{"compound": "bare monoclinic ZrO2(-111)", "system": "surface O atom (bonded to 3 Zr, and to O of the adsorbate; 0.6 Å below the adsorbate-free surface's top heavy atom) beside adsorbed atomic O, coverage 0.75 per nm²", "method": "r2SCAN+rVV10", "smallest bonded O–Zr distance [angstrom]": 2.26, "longest O–Zr bond [angstrom]": 2.29, "bond length from surface O to adsorbate O [angstrom]": 1.48}